| Formula | Symmetry | Case | Functional | Remark | Result |
|---|---|---|---|---|---|
| splitting of adsorbed SiI2CH3 into adsorbed SiICH3 and one iodine adatom on the silicon-terminated (210) face of TiSi (axis lengths b < c < a) | - | - | rev-vdW-DF2 | this method missed its lab check | activation energy (Ea) relative to the adsorbed reactant state 0.05 eV |
| gaseous ZnEt | - | name: ethylzinc | ωB97X-D3(BJ) | - | Hirshfeld charge of the zinc atom 0.20 e; Hirshfeld fragment charge of C2H5 -0.20 e; Hirshfeld spin population on the Zn atom 0.71; Hirshfeld spin population of the C2H5 ligand 0.29 |
| H⁻ production by DEA to gas-phase GaH3(PH3) with GaH2(PH3) as the neutral fragment | - | - | B2GP-PLYP-D3(BJ)//ωB97X-D3(BJ) | not checked against measurements | 0 K thermochemical limit for the reaction 2.86 eV |
| reaction Ir(EtCp)(chd)* → Ir(cyclo[CH2CHCHCHCHCH])(EtCp)* + H* on Ir(111) precovered with 7.4 O per nm² | - | 1.61 nm² cell, chd: 1,3-cyclohexadiene | rev-vdW-DF2 | this method missed its lab check on clean surfaces' barriers; includes a transfer of charge that depends on the cell, and is probably overstated; an adsorbed state may be short-lived | activation energy (Ea) relative to the adsorbed reactant state 0.49 eV |
| amorphous 1:1:2 indium-gallium-zinc oxide | - | Ga atom (bonded to 4 O; 3.11 Å from the defect) at an O vacancy (charge +2; the missing O was bonded to 1 In, 1 Ga and 2 Zn; nearest metals Zn at 1.8 Å, In at 2.3 Å, Zn at 2.5 Å, Zn at 3.0 Å and Ga at 3.1 Å) | HSE06 on r2SCAN geometries | such values missed their lab check; a learned potential made the glass; includes a lasting rearrangement of the glass; the sign means little, as η is near 1 | ⁷¹Ga C_Q -20.8 MHz |
| CH3C(C)C(C)CHCHCC* + O* → CH2C(C)C(C)CHCHCC* + OH* on Ru(0001) | - | - | harmonic transition-state theory on rev-vdW-DF2 | this method missed its lab check on barriers | log10(kf/s⁻¹) at 200 °C, per site at unit coverages -0.2; log10(kf/s⁻¹) at 300 °C, per site at unit coverages 2.1; log10(kf/s⁻¹) at 400 °C, per site at unit coverages 3.6; log₁₀(k_−1/s⁻¹), reverse step, per site with θ = 1 for each reacting adsorbate, T = 300 °C 7.2 |
| reaction of SiHF2(GeH3) with H2O2 in water to give SiHF2(OGeH3) and H2O | - | undissociated molecules at 1 mol/L in pure water, no explicit solvent | r2SCAN-D4/SMD//B3LYP-D4 | checked against only a few measurements | free-energy change ΔG from reactants to products at 25 °C -471.6 kJ mol⁻¹ |
| α-aluminum oxide | #167 | Rh incorporated on the Al sublattice (Rh_Al), in its lowest form at each charge | r2SCAN | not checked against measurements | relaxation volume at charge +1, Fermi level at the top of the valence band 5.7 Å^3; charge-state +1 relaxation volume, Fermi level pinned to the conduction band edge 13.7 Å^3 |
| underdense amorphous InGaZnO4 of density 5.53 g/cm³ | - | Ga atom (bonded to 4 O; 3.04 Å from the defect) at an O vacancy holding one H (charge -1; as H on metal; the missing O was bonded to 2 In, 1 Ga and 1 Zn; nearest metals Zn at 1.6 Å, In at 2.0 Å, In at 2.7 Å, Ga at 3.3 Å and Zn at 3.4 Å) | r2SCAN | not checked against measurements; a learned potential made the glass; metals trap two of the electrons, and in HSE06 such forms are almost never as stable as charge +1; includes a lasting rearrangement of the glass; without the cell's charged background, about 0.2 eV higher per unit of positive charge; with the core hole its sign may differ | initial-state gallium 1s core-electron binding energy minus its mean value in the film without defects 0.21 eV; defect-induced initial-state shift in the Ga 1s binding energy of the same atom 0.27 eV |
| gas-phase reaction AlH2Br → AlH2 + Br | - | - | a collision-limit estimate on ωB97M-V//PBE0-D3(BJ) with Lindemann falloff | not checked against measurements | common logarithm of an upper bound to k in s⁻¹ at 300 °C, N2 bath gas at 100 Pa -26.7 |
| indium-doped zinc blende Al0.67Sc0.33N, 8.33 at.% on the cation sublattice | - | stress-free, one quasi-random Al28Sc16In4N48 cell | PBEsol | not checked against measurements | total energy relative to the wurtzite structure 88.6 meV per formula unit |
| the gas-phase reaction Mo(MeCp)(CO)(NO) + B(OH)(OSiH3)2 → MoH(OB(OSiH3)2)(MeCp)(CO)(NO) | - | second reactant: a molecular model of boron's hydroxyl; surface modeled: silica | PW6B95-D3(BJ)//ωB97X-D3(BJ) | not checked against measurements | enthalpy barrier at 298 K with respect to the free reactants on the singlet potential energy surface -8.5 kJ mol⁻¹ |